Computed values

We ran DFT-r2SCAN on a V_O–2H complex near the a-Al$_2$O$_3$/bixbyite In$_2$O$_3$(001) interface (2.4 Å into the bixbyite In2O3 from interface 1) (remark: one site in one model; the passivant doesn't stay bonded at the defect; a nearby site is lower; a lower state of another sort isn't counted; its depth differs with its charge; not checked against measurements) and found that its binding energy (positive if bound) relative to 2 separate atoms of interstitial H 7.3 Å into the bixbyite In2O3 (Fermi level at the VBM of bixbyite In2O3) is -0.78 eV and its binding energy (positive if bound) relative to 2 separate atoms of interstitial H 7.3 Å into the bixbyite In2O3 (Fermi level at mid-gap of bixbyite In2O3) is -0.78 eV.